Calculated properties

Within r2SCAN meta-GGA, tetragonal Hf₂TiCrN₄(100) surface in I4̄m2 (8.8 Å thick film) is found to have a workfunction of 2.54 eV.
tetragonal TaNb₈(100) surface in I4/mmm (4.9 Å thick film) was studied in DFT-LDA, where its workfunction equals 3.42 eV.